First-principles data

Calculations on ordered Cs0.5Li0.5BeI1.5Br0.5Cl (P1, no. 1) (wavelength: 1064) with at 1064 nm, r²SCAN carried to HSE06's gap by Miller's rule yield a largest effective NLO coefficient among phase-matching directions at 1064 nm of 1.28 pm/V, a squared phase-matched non-linear coefficient over refractive index cubed at 1064 nm of 0.29 pm²/V², a powder SHG coefficient at 1064 nm of 1.75 pm/V and a maximum second-order NLO coefficient d with the second harmonic co-polarized with the 1064 nm pump of 3.69 pm/V.